{"compound": "BaSr2Ru3O9", "space_group": "P4/mmm", "system": "-0.8% biaxial strain in the (100) plane", "method": "DFT-PBEsol", "c [Å]": 11.69, "ρ [g/cc]": 6.904, "⟨dNN⟩ [Å]": 2.112, "smallest first-neighbour distance of ruthenium [Å]": 1.930, "maximum first-shell bond length around ruthenium [Å]": 2.002, "lattice strain Δd/d0 of the (100) planes [%]": 1.434}
{"compound": "LiVF₅", "space_group": "C2/c, No. 15", "system": "spin polarization neglected", "method": "DFT-PBEsol", "c [Å]": 7.425, "ρ [g/cc]": 2.885, "⟨dNN⟩ [Å]": 1.836}
{"compound": "SnSiGe₂", "space_group": "P4̄m2, No. 115", "system": "-3% [100] uniaxial strain", "method": "DFT (LDA)", "c [Å]": 5.860, "ρ [g/cc]": 5.110, "⟨dNN⟩ [Å]": 2.446, "smallest first-neighbour distance of germanium [Å]": 2.396, "maximum first-shell bond length around germanium [Å]": 2.580, "average transverse strain [%]": 0.819}
{"compound": "CaC2-type barium dioxide", "system": "+0.8% (100) biaxial strain", "experiment": "unstrained BaO2 (I4/mmm): a = 3.807, c = 6.83 Å; unstrained BaO2 (tetragonal, I4/mmm): density 5.43 g/cm³", "method": "DFT-PBEsol", "c [Å]": 6.807, "ρ [g/cc]": 5.793, "⟨dNN⟩ [Å]": 1.875, "smallest first-neighbour distance of oxygen [Å]": 1.480, "maximum first-shell bond length around oxygen [Å]": 1.480, "lattice strain Δd/d0 of the (100) planes [%]": -0.614}
{"compound": "IrNiSi₄", "space_group": "R3̄m, No. 166", "system": "pressure: 2 GPa", "method": "DFT-PBEsol", "remark": "doubtful", "c [Å]": 19.17}
{"compound": "LiAlTi₂O₆", "space_group": "Pmm2, No. 25", "method": "DFT-r2SCAN", "remark": "doubtful: two programs disagree under PBEsol", "c [Å]": 4.572}
{"compound": "Sc6InN7", "space_group": "R-3m", "system": "+1.5% uniaxial strain along [11-20]", "method": "DFT-PBE", "c [Å]": 54.80, "ρ [g/cc]": 4.829, "⟨dNN⟩ [Å]": 2.256, "smallest first-neighbour distance of scandium [Å]": 2.237, "maximum first-shell bond length around scandium [Å]": 2.290, "average transverse strain [%]": -0.290}
{"compound": "NbMoS3Se", "space_group": "P3m1", "system": "+1.2% biaxial strain in the (10-10) plane", "method": "rev-vdW-DF2", "c [Å]": 12.48, "ρ [g/cc]": 5.162, "⟨dNN⟩ [Å]": 2.462, "smallest first-neighbour distance of selenium [Å]": 2.540, "maximum first-shell bond length around selenium [Å]": 2.551, "lattice strain Δd/d0 of the (101̄0) planes [%]": -0.432}